{"compound": "orthorhombic SrPdS2", "space_group": "Cmcm", "method": "DFT-r2SCAN", "calculated Eg (direct) [eV]": 0.60}
{"compound": "tetragonal HgInAlTe4", "space_group": "I-4", "method": "DFT-HSE06", "calculated E_gap [eV]": 1.74}
{"compound": "monoclinic Sc2Re2C3", "space_group": "C2/m", "method": "r²SCAN+rVV10", "spin polarization of the current (negative for minority spin) [%]": 0.0, "root-mean-square Fermi speed ⟨v_F²⟩^(1/2) [10⁵ m/s]": 3.94, "smallest principal value of the plasma frequency tensor [eV]": 2.68, "ρλ product [10⁻¹⁶ Ω m²]": 18.8, "best-axis ρλ product [10⁻¹⁶ Ω m²]": 14.3, "(ρλ)_max (worst axis) [10⁻¹⁶ Ω m²]": 25.8}
{"compound": "SrMg2N2", "space_group": "P-3m1", "method": "DFT-r2SCAN", "polar optical phonon (POP) fraction of intrinsic hole scattering at room temperature [%]": 88, "AMSET electrical conductivity at room temperature for a hole concentration of 10¹⁹ cm⁻³ [S/cm]": 20, "μh (p = 10¹⁹ cm⁻³, 300 K, AMSET) [cm2/V·s]": 13}
{"compound": "MoCoNi2", "space_group": "I4/mmm", "method": "DFT-PBEsol", "density ρ [g cm⁻³]": 9.97, "DOS at EF [per eV per atom]": 0.89}
{"compound": "cubic ZrSi", "space_group": "Fm-3m", "method": "PBEsol, quasi-harmonic to first order", "PBEsol coefficient of linear thermal expansion (CLTE) at room temperature, averaged over the three axes [ppm/°C]": 6.8, "average αL (PBEsol, 300–1000 K) [ppm/°C]": 7.6, "Grüneisen γ (PBEsol, 300 K)": 1.27, "PBEsol thermal pressure coefficient at room temperature [MPa/K]": 2.45, "expt.": "ZrSi (phase not stated): linear thermal expansion coefficient = 8.3 10⁻⁶/K"}
{"compound": "rhombohedral Bi2Po2Se", "space_group": "R-3m", "method": "r²SCAN+D4", "density ρ [g cm⁻³]": 8.81, "decomposition energy (negative if stable) [meV/atom]": -13}
{"compound": "tetragonal La2MgH4O2", "space_group": "I4/mmm", "method": "DFT-r2SCAN", "total magnetic moment per atom [Bohr magnetons per atom]": 0.00}
{"compound": "tetragonal V2Ni", "space_group": "I4/mcm", "method": "r²SCAN, from the optical spectrum", "free-carrier plasma energy [eV]": 3.26}
{"compound": "tetragonal Ba3TiO4(O2)", "space_group": "P4/mmm", "method": "DFT-r2SCAN", "total magnetic moment per atom [Bohr magnetons per atom]": 0.00}
{"compound": "orthorhombic WOsSi", "space_group": "Pnma", "method": "DFT-r2SCAN", "V/N [Å3/atom]": 14.1}
{"compound": "trigonal AsTeI", "space_group": "P3m1", "method": "DFT-r2SCAN", "electron effective mass m* [m_e]": 0.53}
{"compound": "tetragonal Cu2GaAlS4", "space_group": "I-4", "system": "temperature: 300", "method": "DFT-r2SCAN", "lattice contribution to the thermal conductivity at room temperature, maximized over direction (Boltzmann equation, r2SCAN functional) [W/m-K]": 8.36, "Tr(κL)/3 of the isotopically pure material at room temperature (BTE, r2SCAN functional) [W/m-K]": 8.30, "τ_4ph⁻¹/τ_tot⁻¹ for heat-carrying modes (r2SCAN-BTE, T = 300 K) [%]": 14, "phonon mean free path at 50% cumulative lattice thermal conductivity at room temperature (BTE, r2SCAN) [nm]": 301.9}
{"compound": "rhombohedral TcRh2", "space_group": "R-3m", "method": "DFT-PBEsol", "phonon contribution to the resistivity at room temperature along the best-conducting axis [μΩ cm]": 8.79, "ρ_max/ρ_min over crystal directions": 2.37, "phonon-limited electrical resistivity at 77 K from the Ziman formula [μΩ cm]": 1.42, "phonon-limited TCR at room temperature [% per K]": 0.37, "Drude scattering time τ at room temperature [fs]": 7.5, "DFT-PBEsol intraband plasma frequency [eV]": 7.75}
{"compound": "tetragonal CaIr2Ge2", "space_group": "I4/mmm", "method": "phonons alone in PBEsol, at 300 K", "electron mean free path λ (300 K) [nm]": 12.0}
{"compound": "tetragonal BaPb2S3", "space_group": "I4/mmm", "method": "r²SCAN+rVV10", "conduction-band density of states effective mass [m_e]": 1.01, "electron effective mass in the lightest direction [m_e]": 0.19, "m*e along the heaviest axis [m_e]": 2.31, "splitting between the lowest and next conduction bands at the conduction band minimum [eV]": 0.44, "hole density-of-states effective mass [m_e]": 0.72, "hole effective mass in the lightest direction [m_e]": 0.23}
{"compound": "hexagonal DyGaO3", "space_group": "P6_3cm", "method": "DFT-r2SCAN", "remark": "without LO-TO splitting", "highest-frequency Γ mode without LO–TO splitting [cm^-1]": 725}
{"compound": "Tc2MnSi", "space_group": "Fm-3m", "method": "DFT-r2SCAN", "density ρ [g cm⁻³]": 8.96, "decomposition energy (negative if stable) [meV/atom]": -100, "cohesive energy [eV per atom]": 5.53, "DOS at EF [per eV per atom]": 0.47}
{"compound": "hexagonal CsK3Bi3", "space_group": "P6_3/m", "method": "DFT-r2SCAN", "total magnetic moment per atom [Bohr magnetons per atom]": 0.00}
{"compound": "triclinic KUO2(BO3)", "space_group": "P1", "method": "r²SCAN+rVV10", "formation energy [eV per atom]": -2.91}
{"compound": "rhombohedral KSn3SbTe5", "space_group": "R3m", "method": "r²SCAN+rVV10", "formation energy [eV per atom]": -0.41}
{"compound": "cubic BaIrTlH6", "space_group": "F-43m", "method": "G0W0 with spin-orbit coupling", "calculated E_gap [eV]": 3.23}
{"compound": "rhombohedral RbKPb2O3", "space_group": "R32", "method": "DFT-r2SCAN", "electron effective mass m* [m_e]": 0.55}
{"compound": "tetragonal Cs2OsWO8", "space_group": "I-42m", "method": "DFT-r2SCAN", "V/N [Å3/atom]": 21.0}
{"compound": "orthorhombic MgZnAs4", "space_group": "F222", "method": "DFT-HSE06", "V/N [Å3/atom]": 22.7}
{"compound": "trigonal RbAu3Te2", "space_group": "P-3m1", "method": "the Wannier-Mott model (on r²SCAN's masses and permittivity)", "exciton radius in the hydrogenic Wannier-Mott model [Å]": 13.7, "Eb (Wannier-Mott) [eV]": 0.085}
{"compound": "wurtzite InAs", "space_group": "P6_3mc", "method": "HSE06+D3", "total magnetic moment per atom [Bohr magnetons per atom]": 0.00}
{"compound": "hexagonal HfCo3B2", "space_group": "P6/mmm", "method": "DFT-PBEsol", "total magnetic moment per atom [Bohr magnetons per atom]": 0.00}
{"compound": "tetragonal CsKO", "space_group": "P4/nmm", "method": "G0W0@r²SCAN", "calculated Eg,dir − Eg (G0W0, no excitonic effects) [eV]": 0.00}
{"compound": "monoclinic Tl2Ti4O9", "space_group": "C2/m", "method": "DFT-HSE06", "calculated E_gap [eV]": 3.97}
{"compound": "HgNbO3", "space_group": "I41/amd", "method": "r²SCAN+rVV10", "density ρ [g cm⁻³]": 7.57, "cohesive energy [eV per atom]": 5.37}
{"compound": "rhombohedral La(HCO2)3", "space_group": "R3m", "method": "r²SCAN+rVV10", "formation energy [eV per atom]": -1.59}